Simulation summary

[r2SCAN] cubic Y2O3 (Ia-3), Ge on Y's site next to a vacancy of O, charge +1, on the Y site with 6 O at 2.25 to 2.33 Å (remark: such values missed their lab check, which had only other elements): Y 3d binding energy shift from the defect-free crystal in the initial-state approximation, for one atom 2.9 Å from the defect centre (lower value of 2 site types at this distance) = 0.33 eV, initial-state ΔEB(Y 3d) w.r.t. perfect crystal (one atom at r = 2.9 Å from defect center, higher-valued of 2 site types at this r) = 0.44 eV, initial-state Y 3d BE shift vs. pristine bulk (one atom, 3.1 Å from defect center) = 0.60 eV, initial-state Y 3d BE shift vs. pristine bulk (one atom, 3.9 Å from defect center) = 0.09 eV